Computed values

Within RPBE on r2SCAN geometries, manganese impurity atoms dissolved in hexagonal hafnium diboride (HfB2) (P6/mmm, No. 191) (rich limits from the elemental reference phases or the onset of spontaneous vacancy formation, neglecting secondary compound phases) (remark: not checked against measurements; may not be converged with the cell's size; this route is in doubt) is found to have an activation energy for interstitial diffusion at equilibrium under Hf-rich conditions, referenced to the most stable site of 7.00 eV and an activation energy for interstitial diffusion at equilibrium under B-rich conditions, referenced to the most stable site of 9.93 eV.
A Mn–vacancy defect pair (Mn_Ga–Va_N) in alpha-gallium nitride (charge +1, spin 2, about Cs symmetry, nucleus: Mn with 3 N at 1.92 to 1.93 Å, part of the defect and with the most spin) was studied in DD-PBE0 on HSE06 geometries (remark: not checked against measurements; the sign means little, as η is near 1), where its C_Q(⁵⁵Mn) equals -67.3 MHz.